crystal  case  functional  remark  result
the reaction SiOCH(CH2N(CH3)2)(CH3)* → dmap* + Si* on Ni/Si-terminated NiSi(010) (axes b < a < c)  dmap: 1-dimethylamino-2-propoxide  optB88-vdW//rev-vdW-DF2  not checked against measurements  reaction energy at infinite separation of the adsorbed species -0.25 eV
amorphous MoO₃ slab with a surface OH density of 4.1 per nm², modeling the native oxide on molybdenum  reaction O-H* + Hf(NMe2)4 → O-Hf(NMe2)3* + HNMe2 (Hf(NMe2)4 = tetrakis(dimethylamido)hafnium) at a full inhibitor layer of (dimethylamino)trimethylsilane (bound by SiMe3(NMe2) + H* → SiC3H9* + C2H7N; 2.7 per nm²), 1.46 nm² supercell, gas pressure 10 Pa  transition-state theory on r2SCAN+rVV10  not checked against measurements; a surface atom is drawn up, over an unknown barrier; may be too low, as electrons probably enter the slab's coarsely sampled conduction band; one patch of a glass that a learned potential made; with estimated vibrations  E_a,des of the gaseous product at 250 °C (Arrhenius) 0.71 eV; base-10 logarithm of the Arrhenius A factor for release of the gaseous product from the surface, in s⁻¹, at 250 °C 18.8; log10 of the desorption rate constant of the gaseous product in s⁻¹ at 250 °C 11.9
substitutional Ru on one Si site 3.1 Å below the Si-terminated PtSi(011) surface  b < a < c setting  rev-vdW-DF2  this method missed its lab check on pure metals  substitution energy E_sub (Ru on the Si site, elemental solid reference states) 2.53 eV; segregation energy ΔE_seg referenced to a like site 5.1 Å beneath the surface (negative values favour this site) -0.20 eV
CH4 adsorbed on Mo(321) precovered with 5.4 C per nm²  1.11 nm² cell  rev-vdW-DF2  the surface itself rearranges; the layer rearranges into a lower form than its reference; the layer has a lower arrangement that the search missed  minimum adsorbate–surface C–Mo distance 2.55 Å; largest C-H bond length inside the adsorbate 1.12 Å
gaseous GaMe2(OCH2CF3)  name: dimethyl(2,2,2-trifluoroethoxo)gallium  ωB97M-V without VV10//ωB97X-D3(BJ)  -  μ 2.90 D
reaction of AlH(CH₃)₂ with HCl to form AlH(CH₃)Cl and CH₄ in the gas phase  -  PW6B95-D3(BJ)//ωB97X-D3(BJ)  -  enthalpy of reaction at 298 K -173.0 kJ mol⁻¹
(001)Si/SiO₂ structure (model no. 3)  Si atom (bonded to 1 O at 1.61 Å, 1 S at 2.12 Å and 2 Si at 2.29 to 2.30 Å; bonded to the added S; 2.7 Å into the Si from the interface) at a regular Si-Si bond with added S (charge 0; 1.5 Å into the Si from the interface) in a stack  HSE06 hybrid DFT  one small model of the interface  IAO-derived net atomic charge q(Si) in the ground state 0.74 e
non-crystalline Al₂O₃ carrying 7.2 OH per nm² of surface  W atom (bonded to O and 4 Cl, and to O of the surface) of intact adsorbed WOCl4, at a coverage of 0.90/nm²  r2SCAN+rVV10  one small patch, and a learned potential made the glass; the surface is metastable, as it has a lower form; a bond of the surface opens  W-O bond distance 1.68 Å; smallest bonded W–Cl distance 2.30 Å; largest bonded W–Cl distance 2.35 Å; d(W–O_surf) 2.22 Å; Δz above the uppermost heavy atom of the adsorbate-free surface 1.3 Å
indium gallium oxide (amorphous, 1 In per 1 Ga)  In atom (neighbours O at 2.11, 2.12, 2.16, 2.18, 2.27 and 2.54 Å; nearest metal In at 3.21 Å; 4.76 Å from the defect) at an O vacancy (charge +1; the missing O was bonded to 1 In and 2 Ga; nearest metals Ga at 1.9 Å, Ga at 2.0 Å, In at 2.5 Å, In at 2.9 Å and Ga at 3.2 Å)  LAK on r2SCAN geometries  a learned potential made the glass; it may ionize in a larger cell; this form is never the stable one in HSE06  s contribution to the local spin moment in the PAW sphere 0.005 electrons; n_p↑ − n_p↓ within the atomic PAW sphere 0.003 electrons; n_d↑ − n_d↓ in the atom's PAW sphere 0.001 electrons
NH₂/NH-terminated amorphous Si₃N₄ (4.3 NH₂/nm², 4.3 NH/nm²)  reaction N-H* + Ru(EtCp)2 → N-Ru(EtCp)* + EtCpH (Ru(EtCp)2 = bis(ethylcyclopentadienyl)ruthenium) at a full inhibitor layer of HCOOH (bound by HCOOH + NH2* → CHO2* + NH3; 4.3 per nm²), less one molecule per cell,, 1.16 nm² supercell, gas pressure 10 Pa  transition-state theory on rev-vdW-DF2//r2SCAN+rVV10  not checked against measurements; an unconfirmed saddle; crowded by its periodic images; its edge-sharing tetrahedra may be unusually reactive; one patch of a glass that a learned potential made; the slab has a lower form; with estimated vibrations  E_a(from adsorbed state, 250 °C) in the Arrhenius rate law 2.82 eV; log10(k/s⁻¹) from the adsorbed state at 250 °C -14.3
bare Ru(0001) surface  HfCl4 adsorbed on a full inhibitor layer of N,N-dimethylaniline (bound by PhNMe2 → C8H10N* + ½ H2; 1.9 per nm²), less one molecule per cell,, 1.57 nm² supercell, gas pressure 10 Pa  transition-state theory on optB88-vdW//r2SCAN+rVV10  not checked against measurements; with estimated vibrations  log10 of the equilibrium fractional coverage by the intact molecule at 250 °C, ignoring reactions 0.0
layered hexagonal (held flat) AlN with Mg on 25% of the cation sites and Ta on 12.5% of the cation sites  clamped to the wurtzite phase's (0001) plane at 0% biaxial strain, one quasi-random Al30Mg12Ta6N48 cell  DFT (PBEsol)  not checked against measurements  lattice parameter a 3.226 Å; c-axis length 4.457 Å
indium zinc oxide (amorphous, 5 In per 1 Zn)  In atom (bonded to 4 O and 1 H; to 5 O without the defect; 2.16 Å from the defect) at an O vacancy holding one H (charge +1; as H on metal; the missing O was bonded to 3 In; nearest metals In at 2.1 Å, In at 2.3 Å, In at 2.5 Å, In at 3.1 Å and In at 3.2 Å)  LAK on r2SCAN geometries  such values missed their lab check, which had only other elements; a learned potential made the glass  C_Q(¹¹⁵In) 439 MHz
strontium-doped ZrO₂, antipolar orthorhombic phase (Pbca), 3.12% of cation sites doped, 1.56% of oxygen sites vacant as compensation  in-plane lattice fixed to the polar phase's (001) plane at +1% biaxial strain, most stable orientation of this phase, one Zr₃₁SrO₆₃ special quasirandom structure  DFT (PBEsol)  not checked against measurements  energy difference from the polar Pca2_1 film, E − E_film(Pca2_1) -14.7 meV per formula unit
Si(111), with one F on each top Si atom  etch step (*Si)2SiF2 + HCl(g) → (*Si)SiClF2 + *SiH (HCl breaking the Si-Si back bond; once the site has reacted with 1 F2), 1.15 nm² cell  rev-vdW-DF2//r2SCAN+rVV10  not checked against measurements; an adsorbed atom starts beneath the surface; other bonds change too  E(product) − E(separated reactants) -0.55 eV
non-crystalline Ta₂O₅ with 4.7 surface OH groups per square nanometer  reaction [C4H9O3P]H* + Hf(NMe2)4 → [C4H9O3P]Hf(NMe2)3* + HNMe2 (Hf(NMe2)4 = tetrakis(dimethylamido)hafnium) at a full inhibitor layer of butylphosphonic acid (bound by BuPO3H2 + OH* → PC4H10O3* + H2O; 4.7 per nm²), less one molecule per cell,, 1.27 nm² supercell, gas pressure 10 Pa  transition-state theory on r2SCAN+rVV10  not checked against measurements; one patch of a glass that a learned potential made; the reference layer relaxed to a lower form; the slab has a lower form; with estimated vibrations  base-10 logarithm of the reactive sticking coefficient, 250 °C -0.5
non-crystalline SiO₂ with 4.1 surface OH groups per square nanometer  reaction O-[C3H9Si]* + Ru(dmpd)2 → O-Ru(dmpd)* + [C3H9Si]dmpd (Ru(dmpd)2 = bis(2,4-dimethylpentadienyl)ruthenium) at a full inhibitor layer of (dimethylamino)trimethylsilane (bound by SiMe3(NMe2) + H* → SiC3H9* + C2H7N; 2.8 per nm²), 1.45 nm² supercell, gas pressure 10 Pa  transition-state theory on optB88-vdW//r2SCAN+rVV10  not checked against measurements; from a constrained structure, not a true saddle; one patch of a glass that a learned potential made; the final products' energy is unknown; the slab has a lower form; with estimated vibrations  log10 of the net turnover frequency in s⁻¹ at 150 °C, neglecting competing reactions -47.9; log10 of the net turnover frequency in s⁻¹ at 250 °C, neglecting competing reactions -39.1; log10 of the net turnover frequency in s⁻¹ at 350 °C, neglecting competing reactions -33.0
bare Cu(111) surface  band of the N-C stretch of C bonded to two C and N (mixed with the skeletal bend at C bonded to two C and N; C-C stretch of CH bonded to two C; one mode per cell) at the reacting site after the step aniline → NHPh* + H* (aniline dissociates at a bond to H), simulation cell of 0.9 nm²  rev-vdW-DF2  not checked against measurements; the product may have lower forms  infrared intensity I_⊥ (per cell, field perpendicular to the surface plane) 1.5 km/mol
indium gallium oxide (amorphous, 3 In per 1 Ga)  O atom (bonded to 2 In and 1 Ga; 3.19 Å from the defect) (the higher in shift of 2 such) at an O vacancy (charge 0; the missing O was bonded to 3 In and 1 Ga; nearest metals In at 1.9 Å, In at 2.2 Å, In at 2.5 Å, Ga at 3.1 Å and Ga at 3.5 Å)  r2SCAN meta-GGA  not checked against measurements; a learned potential made the glass; it may ionize in a larger cell; includes a lasting rearrangement of the glass; with the core hole its sign may differ  O 1s XPS binding energy shift (initial-state approximation) referenced to the mean of all O sites in the defect-free film -0.18 eV; initial-state O 1s core-level binding energy shift relative to the same atom in the defect-free structure -0.01 eV
the gas-phase reaction TaCl(NMe2)4 → Ta(NMe2)4 + Cl  -  ωB97M(2)//PBE0-D3(BJ)  -  bond dissociation enthalpy, ΔH_298 426.2 kJ mol⁻¹
amorphous In-Ga-Zn oxide (In:Ga:Zn = 3:1:2)  Zn atom (bonded to 4 O; 3.67 Å from the defect) at interstitial H (charge -1; as H on metal; nearest metals In at 1.8 Å, In at 2.0 Å, In at 2.8 Å, In at 3.0 Å and In at 3.4 Å)  r2SCAN meta-GGA  such values missed their lab check; a learned potential made the glass; usually not the lowest form at this charge; includes a lasting rearrangement of the glass; the sign means little, as η is near 1  ⁶⁷Zn quadrupolar coupling constant C_Q 10.9 MHz; EFG asymmetry parameter η 0.98
180° domain wall on the (101̄0) plane in wurtzite Ga₀.₇₅₀Sc₀.₂₅₀N  zigzag-type IDB*, one random solid-solution snapshot, N = 216 sites  LDA on r2SCAN+rVV10 geometries  not checked against measurements  areal energy density of the domain wall 225 mJ/m²
bare RuAl(110)  O atom (in CHO2; bonded to H and C) of reacted HCOOH (split into CHO2 (on Al and Ru) and H (on Ru)), coverage 1.00 per nm²  PBEsol ΔSCF on r2SCAN+rVV10 geometries  not checked against measurements; other products may be lower  O 1s BE shift (adsorbate-free surface WF added, ref. O bound to H and C in HCOOH gas) -3.17 eV
bare NiAl(110) surface  N atom (bonded to 2 C and Ti; one of 2 alike) of intact adsorbed Ti(NMe2)4, at a coverage of 1.08/nm²  r2SCAN+rVV10  -  N-C bond distance 1.45 Å; N-Ti bond distance 1.90 Å; Δz above the uppermost heavy atom of the adsorbate-free surface 3.8 Å